First-principles data

With DFT (r2SCAN), we obtain for the Cl_Mo + H_i defect complex in Mo (Im3̄m) (108-site supercell, pair separation 3.29 Å, 1 common host neighbor, H coordinated by 4 Mo) (remark: not checked against measurements) an E_bind (> 0 attractive, < 0 repulsive) of 0.026 eV.
With PBEsol on rescaled r²SCAN geometries, we obtain for the Mn_Co + C_i defect complex in Co (Fm3̄m) (108 atoms in the defect-free supercell) (remark: not checked against measurements) an Eb of the most stable configuration found (Eb > 0 for attraction) of 0.135 eV.